Simulation summary

HISS gives Ga on As's site near the interface of Al2O3 on cation-terminated In0.5Ga0.5As(001) (2.6 Å into the In0.5Ga0.5As from interface 1, the upper cation-terminated (001) face of In0.5Ga0.5As against Al2O3, at a site bonded to 2 Ga + 2 In) (remark: one site in one model; one charge is only metastable; includes a wider rearrangement of the stack; the same calculation in HSE06 missed its lab check) a (-1/-2) charge transition level above the VBM of In0.5Ga0.5As of 1.13 eV.

hybrid DFT (HSE06) predicts that V_P close to the coherent In0.5Ga0.5As/InP(001) heterointerface, In0.5Ga0.5As strained to InP (2.3 Å deep in InP, measured from interface 1, 4-fold coordinated by In) (remark: one site in one model; a metastable level; this method missed its lab check) has a (0/-1) charge transition level above the VBM of In0.5Ga0.5As of 0.51 eV, an E_c − E(0/-1), In0.5Ga0.5As of 0.01 eV, a (0/-1) charge transition level above the VBM of InP of 0.97 eV and an E_c − E(0/-1), InP of 0.35 eV.